First-principles data

Calculations on Sn4ZnCdO10 (Amm2, orthorhombic) (-2% biaxial strain in the (010) plane) with r²SCAN yield a longest Cd–neighbour distance in the first coordination sphere of 2.416 Å and a strain perpendicular to the (010) plane of 2.029 %.
Calculations on ZnCd3Te2Se2 (Amm2, orthorhombic) (-2.4% uniaxial strain along [001]) with r²SCAN yield a longest Cd–neighbour distance in the first coordination sphere of 2.806 Å and an average lateral strain of 0.968 %.
Calculations on Cd4ZrCaSb4 (P2/m, monoclinic) (-1% biaxial strain in the (001) plane) with GGA-PBEsol yield a longest Cd–neighbour distance in the first coordination sphere of 3.167 Å and a strain perpendicular to the (001) plane of 1.193 %.
With GGA-PBE, we obtain for CdCa2GeO5 (Pmm2, orthorhombic) a longest Cd–neighbour distance in the first coordination sphere of 2.155 Å.
With GGA-PBE, we obtain for Zn2CdMgS4 (Pm, monoclinic) (+3% biaxial strain in the (001) plane) a longest Cd–neighbour distance in the first coordination sphere of 2.576 Å and a strain perpendicular to the (001) plane of -2.222 %.
With r²SCAN, we obtain for CdNaSb (Pnma, orthorhombic) a longest Cd–neighbour distance in the first coordination sphere of 2.991 Å.
Calculations on Pt2ZnCdF12 (P-1, triclinic) with GGA-PBE yield a longest Cd–neighbour distance in the first coordination sphere of 2.264 Å.
With r²SCAN, we obtain for Mg2Cd2S3Te (Pmmm, orthorhombic) (at 4 GPa) a longest Cd–neighbour distance in the first coordination sphere of 2.849 Å and a (V − V0)/V0 of -4.859 %.
Calculations on Cd5PbS2Se4 (Cm, monoclinic) (+1.5% uniaxial strain along [010]) with r²SCAN yield a longest Cd–neighbour distance in the first coordination sphere of 2.705 Å and an average lateral strain of -0.492 %.
With LDA, we obtain for Cd6S3Se2Te (Cm, monoclinic) (+1% uniaxial strain along [100]) a longest Cd–neighbour distance in the first coordination sphere of 2.756 Å and an average lateral strain of -0.370 %.
With GGA-PBEsol, we obtain for MgCd2ZnS4 (Pm) (+2.4% biaxial strain in the (001) plane) a longest Cd–neighbour distance in the first coordination sphere of 2.548 Å and a strain perpendicular to the (001) plane of -2.494 %.
With GGA-PBE, we obtain for CdSiO3 (C2/m, monoclinic) (-1.5% biaxial strain in the (100) plane) a longest Cd–neighbour distance in the first coordination sphere of 2.827 Å and a strain perpendicular to the (100) plane of 2.837 %.